First-principles data

r2SCAN+rVV10 predicts that intermetallic Ba2NiCu (R3m) has a volume of 33.4 Å³/atom.

r²SCAN gives LaMg4Ga3 (P4/mmm) a volume of 22.6 Å³/atom.

r2SCAN+rVV10 predicts that Cu2TeBr6 (R-3) has a volume of 27.7 Å³/atom.

r2SCAN+rVV10 predicts that Sr3YS4 (strontium yttrium sulfide) (Cmmm) has a volume of 25.2 Å³/atom.

r²SCAN gives Ca2Pt4GaSi3 (calcium platinum gallium silicide) (P-4m2) a volume of 17.7 Å³/atom.

r²SCAN predicts that intermetallic Ta3V2W (Cmmm) has a volume of 16.4 Å³/atom.

r²SCAN predicts that intermetallic Ca2MgIn (Fm-3m) has a volume of 29.0 Å³/atom.

r2SCAN+rVV10 gives CuInUSe3 (copper indium uranium selenide) (Cmcm) a volume of 25.5 Å³/atom.